{"formula": "TiCu2Sn", "sg": "P4/mmm", "case": "same cell size and shape as TiCu2Ge", "xc": "vdW-DF-cx", "density of states N(E) averaged over approximately E_F ± 0.2 eV [states/eV per atom]": 0.646, "average band velocity magnitude at E_F [10⁵ m/s]": 3.426}
{"formula": "Sc2ZrZn", "sg": "P4/mmm", "xc": "MS-B86bl", "remark": "doubtful: the average over energy may be far from the value at the Fermi level itself, and can even change the other way", "density of states N(E) averaged over approximately E_F ± 0.2 eV [states/eV per atom]": 0.997}
{"formula": "Nb5In", "sg": "P4/mmm", "case": "+2.4% biaxial strain in the (001) plane", "xc": "HSE", "density of states N(E) averaged over approximately E_F ± 0.2 eV [states/eV per atom]": 0.629, "strain energy [meV atom⁻¹]": 18.66, "mean in-plane normal stress in the tension-positive convention [GPa]": 6.497}
{"formula": "TiIr", "sg": "Cmmm", "xc": "optB86b-vdW", "density of states N(E) averaged over approximately E_F ± 0.2 eV [states/eV per atom]": 0.794, "average band velocity magnitude at E_F [10⁵ m/s]": 3.584}
{"formula": "TiIrPtNi", "sg": "Pmmm", "xc": "GGA-PBEsol", "density of states N(E) averaged over approximately E_F ± 0.2 eV [states/eV per atom]": 0.772, "average band velocity magnitude at E_F [10⁵ m/s]": 2.836, "G_H [GPa]": 140.1, "polycrystalline Young's modulus (Hill) [GPa]": 357.8, "Poisson's ratio from the Hill-averaged bulk and shear moduli": 0.278, "polycrystalline P-wave velocity [km s⁻¹]": 5.458}
{"formula": "Y4Ir2AgAuC2", "sg": "I4/mmm", "xc": "GGA-PBEsol", "density of states N(E) averaged over approximately E_F ± 0.2 eV [states/eV per atom]": 0.304}
{"formula": "RhCuAl3", "sg": "I4mm", "xc": "rev-vdW-DF2", "density of states N(E) averaged over approximately E_F ± 0.2 eV [states/eV per atom]": 0.331}
{"formula": "W2GaC", "sg": "P63/mmc", "xc": "AM05", "density of states N(E) averaged over approximately E_F ± 0.2 eV [states/eV per atom]": 0.520}